| compound | space group | theory | result |
|---|---|---|---|
| Ba2InTcO6 | Fm-3m | hybrid DFT (HSE06) | theoretical E_g^dir 1.50 eV |
| MgNiIrSn | I-4m2 | DFT (r2SCAN) | mean atoms-in-molecules (AIM) basin volume for Mg 5.1 Å^3; mean atoms-in-molecules (AIM) basin volume for Ni 14.4 Å^3; mean atoms-in-molecules (AIM) basin volume for Ir 24.0 Å^3; mean atoms-in-molecules (AIM) basin volume for Sn 17.2 Å^3 |